According to DFT-r2SCAN, K3RhO4 (P-1) has a CBM effective mass of 6.10 m0.

According to r2SCAN+U, NiNd2O4 (I4/mmm) has a CBM effective mass of 0.48 m0.

At the r2SCAN+rVV10 level, SnU3K2S8 (R3m) shows a CBM effective mass of 3.30 m0.

At the DFT-r2SCAN level, fergusonite YNbO4 (C2/c) shows a CBM effective mass of 1.90 m0.

According to r2SCAN+U, Mg3Fe3As4O16 (P21/c) has a CBM effective mass of 0.45 m0.

At the r2SCAN+rVV10 level, MnYFrSe3 (Cmcm) shows a CBM effective mass of 2.30 m0.

According to r2SCAN+U, SnNi2Na3O6 (P-1) has a CBM effective mass of 3.70 m0.

At the r2SCAN+U level, VTaTiO6 (P42nm) shows a CBM effective mass of 5.60 m0.

At the r2SCAN+U level, UCdCsBr6 (P312) shows a CBM effective mass of 0.81 m0.

According to DFT-r2SCAN, Li2SnF6 (lithium hexafluorostannate) (P-31m) has a CBM effective mass of 0.82 m0.

According to DFT-r2SCAN, InTaO4 (indium orthotantalate) (I41md) has a CBM effective mass of 0.81 m0.

According to r2SCAN+rVV10, C3H6N10O2 (Pc) has a CBM effective mass of 21.00 m0.

At the DFT-r2SCAN level, Ra2YbBiO6 (Fm-3m) shows a CBM effective mass of 6.20 m0.

At the r2SCAN+U level, CaFe2O7B2 (R32) shows a CBM effective mass of 50.00 m0.

At the DFT-r2SCAN level, ErSF (P4/nmm) shows a CBM effective mass of 0.38 m0.

At the DFT-r2SCAN level, PdAcNaO3 (Immm) shows a CBM effective mass of 0.52 m0.